{"compound": "Ga₃BN₂P₂", "space_group": "P3m1, No. 156", "method": "HSE06", "density of states within about 0.2 eV of the Fermi energy [states/eV per atom]": 0.030}
{"compound": "hcp Al", "space_group": "P6₃/mmc, No. 194", "system": "+1.6% uniaxial strain along [0001], other dimensions held", "method": "HSE06", "density of states within about 0.2 eV of the Fermi energy [states/eV per atom]": 0.370, "average electron speed at the Fermi level [10⁵ m/s]": 16.96}
{"compound": "LuAg2", "space_group": "P6/mmm", "method": "r2SCAN+SOC", "density of states within about 0.2 eV of the Fermi energy [states/eV per atom]": 0.597, "average electron speed at the Fermi level [10⁵ m/s]": 6.060}
{"compound": "MoCr₃B₄", "space_group": "Pm, No. 6", "method": "r2SCAN", "density of states within about 0.2 eV of the Fermi energy [states/eV per atom]": 0.673}
{"compound": "Ca₃CuN₂O", "space_group": "P4/mmm, No. 123", "system": "+2% uniaxial strain along [001]", "method": "PBEsol+U", "density of states within about 0.2 eV of the Fermi energy [states/eV per atom]": 0.520}
{"compound": "Sr2Cu2Al", "space_group": "R-3m", "system": "+1.2% biaxial strain in the (0001) plane", "method": "r2SCAN", "density of states within about 0.2 eV of the Fermi energy [states/eV per atom]": 0.649, "E_strain [meV per atom]": 3.010, "average in-plane stress (σxx + σyy)/2 (tensile > 0) [GPa]": 1.338}
{"compound": "CsKBi₃", "space_group": "Fmmm, No. 69", "method": "r2SCAN+rVV10", "density of states within about 0.2 eV of the Fermi energy [states/eV per atom]": 0.220}
{"compound": "Ag₇Cu", "space_group": "Cmmm, No. 65", "method": "r2SCAN-L", "density of states within about 0.2 eV of the Fermi energy [states/eV per atom]": 0.243}
{"compound": "TaNb₂WC₄", "space_group": "R3m, No. 160", "method": "r2SCAN", "density of states within about 0.2 eV of the Fermi energy [states/eV per atom]": 0.338, "polycrystalline shear modulus in the Voigt-Reuss-Hill approximation [GPa]": 213.4, "Young's modulus (Voigt–Reuss–Hill average) [GPa]": 527.8, "C11 [GPa]": 604.0, "C12 [GPa]": 178.9, "C13 [GPa]": 216.6}
{"compound": "ZnTaNi₂", "space_group": "P4/mmm, No. 123", "method": "MS2", "density of states within about 0.2 eV of the Fermi energy [states/eV per atom]": 0.602}
{"compound": "Nb₇Sn", "space_group": "I4/mmm, No. 139", "system": "+2.4% biaxial strain in the (110) plane, other dimensions held", "method": "PBEsol", "density of states within about 0.2 eV of the Fermi energy [states/eV per atom]": 1.230, "E_strain [meV per atom]": 23.20, "average in-plane stress (σxx + σyy)/2 (tensile > 0) [GPa]": 8.103}
{"compound": "Sc₂CdGa₂", "space_group": "P4/mbm, No. 127", "method": "BEEF-vdW", "remark": "doubtful: it relaxed to a cell whose proportions differ from the given one's by over 8%", "density of states within about 0.2 eV of the Fermi energy [states/eV per atom]": 0.690}